First-principles data

TiRuPd<sub>2</sub>Si<sub>8</sub> [P2/m, #10], at 4 GPa
functional: SCAN
density of states N(E) averaged over approximately E<sub>F</sub> ± 0.4 eV: 0.353 states/eV per atom

FeCoNi [I4mm, #107]
functional: PBEsol
cell length a: 2.455 Å
c-axis lattice parameter: 10.62 Å
ρ: 8.999 g/cm3
avg. NN distance r<sub>NN</sub>: 2.450 Å

HgZn<sub>2</sub>PSb [P4mm, #99], on the lattice of HgZn2PAs
functional: PBE+D3(BJ)
remark: doubtful
avg. NN distance r<sub>NN</sub>: 2.580 Å

VSi [Fm-3m, #225]
functional: PBE
density of states N(E) averaged over approximately E<sub>F</sub> ± 0.2 eV: 1.002 states/eV per atom
avg. Fermi velocity v<sub>F</sub>: 3.538 10⁵ m/s
stiffness matrix element C11: 308.6 GPa
stiffness matrix element C12: 55.24 GPa
stiffness matrix element C44: -4.28 GPa